First-principles data

- fluorinated monoclinic HfO2(-111) surface (18.3 F/nm²), Cl atom (bonded to Al, and to Hf of the surface) of intact adsorbed AlCl3, adsorbed at an areal density of 0.76/nm²: r2SCAN ΔSCF on r2SCAN+rVV10 geometries (remark: its lab check passed, but had no case like this; the surface is metastable, as it has a lower form; a bond of the surface opens) Cl 2p3/2 binding energy (referenced to the vacuum level of the adsorbate-free surface, calibrated to one measured line) 206.62 eV